We ran DFT (r2SCAN) on an O atom (bonded to 1 In and 3 Zn; 3.50 Å from the defect) at an O vacancy (charge 0; the missing O was bonded to 1 In, 1 Ga and 2 Zn; nearest metals Ga at 1.7 Å, Zn at 1.7 Å, In at 2.6 Å, Zn at 2.8 Å and Ga at 3.7 Å) in amorphous InGaZnO4 (cooled at 3 K/ps) (remark: such values missed their lab check; a learned potential made the glass) and found that its nuclear quadrupole coupling constant C_Q of ¹⁷O is 2.49 MHz and its EFG asymmetry parameter η is 0.77.